gaseous Ru(dmae)3 (dmae: 2-dimethylaminoethoxo) was studied in ωB97M-V//PBE0-D3(BJ), where its ground-state spin multiplicity equals 2. the gas-phase ion-pair formation e⁻ + WCl5(NCMe) → WCl5⁻ + MeCN⁺ + e⁻ (NCMe: acetonitrile) was studied in ωB97M-V//ωB97X-D3(BJ) (remark: not checked against measurements), where its thermochemical threshold energy at 0 K equals 9.10 eV. the third intermediate in the aqueous cleavage of the Si-O bond of Si(OH)F2-OSiH3 (a cluster model of SiO2) by water (helped by HF) (3 further explicit waters, etchant at 1 mol/L, associative path; at this point: adduct) was studied in B3LYP-D4/C-PCM, where its Si-O distance (bond to the leaving group) equals 1.907 Å. Within DFT-r2SCAN, an O atom (bonded to 2 In and 2 Zn; 3.34 Å from the defect) at an O vacancy (charge 0; the missing O was bonded to 3 In and 1 Zn; nearest metals In at 2.0 Å, In at 2.0 Å, In at 2.7 Å, Zn at 2.7 Å and Zn at 2.9 Å) in amorphous In-Zn oxide (In:Zn = 1:3) (remark: such values missed their lab check; a learned potential made the glass; it may ionize in a larger cell) is found to have a quadrupole coupling C_Q of ¹⁷O of 3.29 MHz and a field-gradient asymmetry η of 0.45.